First-principles data

GeSn11 in P31m by OFR2 => DOS within ~0.4 eV of E<sub>F</sub> 0.075 states/eV per atom
triclinic NiPtIr<sub>12</sub> in P-1, in the NiPtCu<sub>12</sub> lattice by r²SCAN => DOS within ~0.4 eV of E<sub>F</sub> 0.758 states/eV per atom